Calculated properties

compound	theory	remark	formation energy when neutral (from bcc Nb, F2 gas, bcc Mo and α-S) [eV]
neighbouring Nb_Mo + F_S defect pair in a free-standing 2H-MoS2 monolayer	r²SCAN+rVV10	not checked against measurements	-2.67